When the gas-phase dissociative electron attachment e⁻ + SiCpF2 → SiF2 + Cp⁻ is calculated with ωB97M-V//ωB97X-D3(BJ) (remark: not checked against measurements), the 0 K thermochemical threshold energy is -0.96 eV.